First-principles data

monoclinic MgSc2HfN4 in P2/m, No. 10
functional: DFT (r2SCAN)
average nearest-neighbor distance around Sc (CN = 6): 2.244 angstrom

monoclinic SrSc2Te4 in P2/m, No. 10
functional: hybrid DFT (HSE06)
average nearest-neighbor distance around Sc (CN = 6): 2.940 angstrom

Sr2Sc3InO8 in Cm
functional: DFT (r2SCAN)
average nearest-neighbor distance around Sc (CN = 6): 2.154 angstrom
average nearest-neighbor distance around In (CN = 6): 2.210 angstrom

monoclinic MgScAlHfN4 in P2/m, No. 10
functional: DFT (r2SCAN)
average nearest-neighbor distance around Sc (CN = 6): 2.181 angstrom
average nearest-neighbor distance around Al (CN = 6): 2.156 angstrom

monoclinic Cs3La2ScS6 in Cm, No. 8
functional: DFT (r2SCAN)
average nearest-neighbor distance around Sc (CN = 6): 2.675 angstrom
average nearest-neighbor distance around La (CN = 6): 2.907 angstrom

ScSbTi4O11 in Cm
functional: hybrid DFT (HSE06)
average nearest-neighbor distance around Sc (CN = 6): 2.228 angstrom
average nearest-neighbor distance around Sb (CN = 6): 2.364 angstrom